Simulation summary

compound & space group & system & functional & remark & result \\
\hline
ZrSnSSe3 & Cm & - & PET-OMat-S+D3(BJ) (machine-learned potential) & without LO-TO splitting & highest-frequency Γ mode without LO–TO splitting 300 1/cm \\
CaOsRuO$_{6}$ & P312, trigonal & - & PBEsol+SOC & - & maximum site-projected spin moment 0.000 μB \\
Sr2WCO6 & P-1 & - & PBEsol & - & minimum optical phonon frequency ω$_{min}$ at the Γ point (imaginary modes negative) -573.7 1/cm \\
W$_{4}$Se$_{3}$S$_{3}$Te$_{2}$ & P1, triclinic & - & r2SCAN+rVV10 & - & m$_{e}$* 0.52 mₑ \\
HfTiZnIn & P4mm & - & PET-OMAD-S (machine-learned potential) & - & polycrystalline shear modulus in the Voigt-Reuss-Hill approximation 48.92 GPa; E$_{Hill}$ 127.5 GPa; elastic tensor component C$_{11}$ 157.5 GPa; elastic tensor component C$_{12}$ 77.09 GPa; elastic tensor component C$_{13}$ 89.99 GPa; elastic tensor component C$_{33}$ 141.1 GPa \\
Ba$_{2}$ZnSeO$_{6}$ & Fm$\bar{3}$m, cubic & -1.2% biaxial strain in the (001) plane & B1WC & - & computed direct gap E$_{g}$,dir 1.250 eV; strain energy per atom 1.910 meV/atom; mean in-plane normal stress in the tension-positive convention -2.048 GPa \\
Pb3HgSTe3 & Pm & - & HSE06 & - & highest Γ-point phonon frequency of the simulation cell 211.2 1/cm \\
Fr$_{2}$GeCl$_{4}$ & I4/mmm, tetragonal & - & PBEsol & - & cell volume per atom 34.0 Å³/atom \\
TiNbAl2 & Fm-3m & - & LDA & without LO-TO splitting & highest-frequency Γ mode without LO–TO splitting 312 1/cm \\
MoC & Cmcm, orthorhombic & - & HISS & - & cell volume per atom 10.9 Å³/atom \\
τ-MnAl & - & -0.5% uniaxial strain along [100] & PBEsol & - & net magnetic moment μ 1.14 μ_B/atom \\
AgC$_{2}$N$_{3}$ & Pnma, orthorhombic & - & B1WC & - & computed E$_{g}$ 4.84 eV \\
PtNi$_{2}$Ga & P4/mmm, tetragonal & - & mBEEF & - & net magnetic moment μ 0.26 μ_B/atom \\
SrBaSe2O6 & R-3, No. 148 & +1.5% uniaxial deformation along [1-100], cell otherwise fixed & r2SCANh & - & computed direct gap E$_{g}$,dir 5.766 eV \\
Sr$_{3}$TaVO$_{8}$ & R3m, rhombohedral & - & HSE06 & doubtful & m$_{e}$* 4.24 mₑ \\
Hf$_{2}$PtTe$_{6}$ & P$\bar{3}$m1, trigonal & - & optB88-vdW & - & E$_{form}$ -0.70 eV/atom \\